First-principles data

We ran r²SCAN+rVV10 on the band of the symmetric N-H stretch of weakly hydrogen-bonded NH2 bonded to Hf and Si (2 modes per cell) at the reacting site after the step N-H* + N-HfCl3* → (N)2HfCl2* + HCl (earlier: HfCl4 binds at N-H and loses Cl as HCl) on β-Si3N4(0001) with NH2 and NH coverages of 6.0 and 6.0 nm⁻² (1.5 nm² per periodic cell) (remark: such values missed their lab check in r2SCAN+rVV10; the product may have lower forms) and found that its lower end of the band's harmonic frequency range is 3397 1/cm and its harmonic wavenumber of the highest mode in the band is 3415 1/cm.

We ran r²SCAN+rVV10 on the band of the rock of GeH3 bonded to Ge (2 modes per cell) at the reacting site after the step Ge2H6(g) → Ge2H5* + H* (at the two atoms of one dimer (bare Si and bare Ge)) on otherwise hydrogen-saturated 2×1 silicon (001) surface (2.4 nm² per periodic cell) (remark: the product may have lower forms) and found that its lower end of the band's harmonic frequency range is 453 1/cm, its harmonic wavenumber of the highest mode in the band is 470 1/cm, its harmonic wavenumber for polarization perpendicular to the surface is 470 1/cm and its harmonic IR band position for light polarized parallel to the surface is 456 1/cm.

When the band of the bend of OH bonded to Hf (2 modes per cell) at the reacting site before the step Hf-O-H* + Zr(NMe2)4 → Hf-O-Zr(NMe2)3* + HNMe2 (earlier: HfCl4 binds at O-H and loses Cl as HCl, then H2O replaces the grafted group's Cl with OH, releasing HCl (three times)) on alpha-cristobalite SiO2 (101) surface carrying 4.9 × 10¹⁴ single silanols/cm² (1.6 nm² per periodic cell) is calculated with r²SCAN+rVV10 (remark: such values missed their lab check in r2SCAN+rVV10; less sure, as it couples to atoms that were held), the lower end of the band's harmonic frequency range is 625 1/cm and the harmonic wavenumber of the highest mode in the band is 653 1/cm.